First-principles data

* amorphous InGaZnO4 of low density (4.75 g/cm³), O atom (bonded to 3 In; 3.12 Å from the defect) at an O vacancy holding two H (charge 0; as two H on metals; the missing O was bonded to 2 In, 1 Ga and 1 Zn; nearest metals Zn at 2.0 Å, Ga at 2.4 Å, In at 2.5 Å, In at 2.5 Å and Ga at 3.3 Å): LAK on r²SCAN geometries (remark: such values missed their lab check; a learned potential made the glass) C_Q(¹⁷O) 4.65 MHz
* the gas-phase reaction AlH2Cp → AlH2 + Cp: RPBE//PBE0-D3(BJ) (remark: not checked against measurements) reaction enthalpy ΔrH at T = 298 K 287.1 kJ mol⁻¹
* CN adsorbed on the Mo(321) surface: rev-vdW-DF2 (remark: this method missed its lab check) formation energy relative to CH₄(g), NH₃(g) and H₂(g) 0.36 eV
* gadolinium- and fluorine-doped tetragonal ZrO₂ (space group P42/nmc) with Gd on 3.12% of the cation sites and F on 1.56% of the anion sites, fully relaxed, single Zr₃₁GdO₆₃F SQS: DFT (LDA) (remark: not checked against measurements) min(apc, bpc, cpc) 5.043 Å, intermediate axis length of the pseudocubic unit cell 5.043 Å, longest edge of the pseudocubic cell 5.121 Å
* a-SiOₓ (x = 1.75, Si₄₀O₇₀ model), reaction Si-O + HF → Si-F + H-O of one molecule with one Si-O bond, one typical bond, r = 1.62 Å, θ(Si–O–Si) = 135°, nearest neighbors of attacked Si: 4 O, of leaving O: 2 Si: r²SCAN+rVV10 (remark: not checked against measurements; the glass is a bond-switching model) energy of the pre-reaction complex relative to the gas-phase molecule and the bare glass -0.49 eV
* Langmuir–Hinshelwood step Ti(C₂H₅)F₃* + H* → TiF₃* + C₂H₆* on the Al-terminated (110) face of γ-TiAl: optB88-vdW//rev-vdW-DF2 (remark: the same calculation in rev-vdW-DF2 missed its lab check; a much lower path may exist) activation energy Ea (reference: reactants adsorbed separately) 1.21 eV
* a 2-atom Cu cluster on β-Si3N4(10-10) with 4.5 NH2 and 4.5 NH per nm², unreacted with the surface: r²SCAN+rVV10 (remark: this method missed its lab check; may include a change of the surface itself; an atom lies within the surface) energy of the heaped or upright form less the flat-lying form 0.22 eV
* free-standing (001) slab of polar orthorhombic (Pca21) HfO₂ with 6 cation layers, polar axis ∥ c, per 1×2 cell (52 Å²): 2 adsorbed OH⁻ (+P face), 2 adsorbed H⁺ (−P face), 1 Si_Hf (outermost cation layer, +P face): r²SCAN on r²SCAN+rVV10 geometries (remark: the same calculation in r2SCAN+rVV10 missed its lab check) Si segregation energy relative to the slab centre (negative if favourable) -1.305 eV per Si